crystal; case; theory; remark; ²⁹Si A-tensor principal component of least magnitude [MHz]; intermediate-magnitude principal value of the ²⁹Si hyperfine tensor [MHz]; silicon-29 hyperfine interaction along the principal axis of strongest coupling [MHz]
Si (silicon); iron-gallium pair (Feᵢ–Ga_Si), charge +1, spin 2, about Cs symmetry, nucleus: Si with 4 Si at 2.35 to 2.36 Å, 4.8 Å from the atom with the most spin, mean of 2 alike; HSE; the isotropic part lacks core polarization; -2.27; -2.31; -6.23